gas-phase proton-transfer reaction Ti(NH₂)₃F + NH₃ → Ti(NH₂)₄ + HF by ωB97M-V//ωB97X-D3(BJ) → Eckart transmission coefficient for the highest-energy transition state at 100 °C 1, Eckart transmission coefficient for the highest-energy transition state at 200 °C 1, Eckart transmission coefficient for the highest-energy transition state at 300 °C 1, Eckart transmission coefficient for the highest-energy transition state at 400 °C 1
gas-phase reaction Hf(MeCp)2(CH3)2 + SiH3OSiOSiH3 → Hf(Si(CH3)(OSiH3)2)(MeCp)2(CH3), second reactant: a molecular model of a twofold Si, which is a silylene; surface modeled: silica by ωB97M-V//ωB97X-D3(BJ) → Eckart transmission coefficient for the highest-energy transition state at 100 °C 1, Eckart transmission coefficient for the highest-energy transition state at 200 °C 1, Eckart transmission coefficient for the highest-energy transition state at 300 °C 1, Eckart transmission coefficient for the highest-energy transition state at 400 °C 1
homogeneous gas-phase step Al(N(CH₃)₂)3 + CH₃ ⟶ CH₄ + Al(CH₃NCH₂)(N(CH₃)₂)2 by ωB97M-V//ωB97X-D3(BJ) → Eckart transmission coefficient for the highest-energy transition state at 100 °C 4.5, Eckart transmission coefficient for the highest-energy transition state at 200 °C 2.5, Eckart transmission coefficient for the highest-energy transition state at 300 °C 1.8, Eckart transmission coefficient for the highest-energy transition state at 400 °C 1.5
vapor-phase conversion of HfI₄ to Hf(N(CH₃)₂)I3 by protonolysis with HN(CH₃)₂ (byproduct HI) by ωB97M-V//ωB97X-D3(BJ) → Eckart transmission coefficient for the highest-energy transition state at 100 °C 1, Eckart transmission coefficient for the highest-energy transition state at 200 °C 1, Eckart transmission coefficient for the highest-energy transition state at 300 °C 1, Eckart transmission coefficient for the highest-energy transition state at 400 °C 1
gas-phase proton-transfer reaction Al(CH₃)₂Cl + CH₃CH₂OH → Al(CH₃CH₂O)(CH₃)Cl + CH₄ by ωB97M-V//ωB97X-D3(BJ) → Eckart transmission coefficient for the highest-energy transition state at 100 °C 1, Eckart transmission coefficient for the highest-energy transition state at 200 °C 1, Eckart transmission coefficient for the highest-energy transition state at 300 °C 1, Eckart transmission coefficient for the highest-energy transition state at 400 °C 1
the gas-phase protolysis WCl6 + CH3C(O)OH → W(CH3C(O)O)Cl5 + HCl by ωB97M-V//ωB97X-D3(BJ) → Eckart transmission coefficient for the highest-energy transition state at 100 °C 1, Eckart transmission coefficient for the highest-energy transition state at 200 °C 1, Eckart transmission coefficient for the highest-energy transition state at 300 °C 1, Eckart transmission coefficient for the highest-energy transition state at 400 °C 1
the gas-phase abstraction In(CH3)3 + NH2 → In(CH2)(CH3)2 + NH3 by ωB97M-V//ωB97X-D3(BJ) → Eckart transmission coefficient for the highest-energy transition state at 100 °C 5.1, Eckart transmission coefficient for the highest-energy transition state at 200 °C 2.8, Eckart transmission coefficient for the highest-energy transition state at 300 °C 2, Eckart transmission coefficient for the highest-energy transition state at 400 °C 1.7
gas-phase oxidative addition Ir(hfac)(CO)2 + N2H4 → Ir(hfac)(NH2)2(CO)2, hfac: hexafluoroacetylacetonate by ωB97M-V//ωB97X-D3(BJ) (remark: spin-contaminated) → Eckart transmission coefficient for the highest-energy transition state at 100 °C 1.4, Eckart transmission coefficient for the highest-energy transition state at 200 °C 1.2, Eckart transmission coefficient for the highest-energy transition state at 300 °C 1.1, Eckart transmission coefficient for the highest-energy transition state at 400 °C 1.1
gas-phase silylation reaction HfF₄ + SiHCl₃ → Hf(SiCl₃)F₃ + HF by ωB97M-V//ωB97X-D3(BJ) → Eckart transmission coefficient for the highest-energy transition state at 100 °C 1, Eckart transmission coefficient for the highest-energy transition state at 200 °C 1, Eckart transmission coefficient for the highest-energy transition state at 300 °C 1, Eckart transmission coefficient for the highest-energy transition state at 400 °C 1
gas-phase silylation Co(tmeda)Cl2 + SiH2Cl2 → Co(SiHCl2)(tmeda)Cl + HCl, tmeda: tetramethylethylenediamine by ωB97M-V//ωB97X-D3(BJ) → Eckart transmission coefficient for the highest-energy transition state at 100 °C 1.4, Eckart transmission coefficient for the highest-energy transition state at 200 °C 1.2, Eckart transmission coefficient for the highest-energy transition state at 300 °C 1.1, Eckart transmission coefficient for the highest-energy transition state at 400 °C 1.1
the gas-phase addition W((CH3)3CN)2(N(CH3)2)2 + HCl → W((CH3)3CNH)((CH3)3CN)(N(CH3)2)2Cl by ωB97M-V//ωB97X-D3(BJ) → Eckart transmission coefficient for the highest-energy transition state at 100 °C 1, Eckart transmission coefficient for the highest-energy transition state at 200 °C 1, Eckart transmission coefficient for the highest-energy transition state at 300 °C 1, Eckart transmission coefficient for the highest-energy transition state at 400 °C 1
ligand redistribution TaI₅(g) + TiCl₄(g) → TaClI₄(g) + TiCl₃I(g) by ωB97M-V//ωB97X-D3(BJ) → Eckart transmission coefficient for the highest-energy transition state at 100 °C 1, Eckart transmission coefficient for the highest-energy transition state at 200 °C 1, Eckart transmission coefficient for the highest-energy transition state at 300 °C 1, Eckart transmission coefficient for the highest-energy transition state at 400 °C 1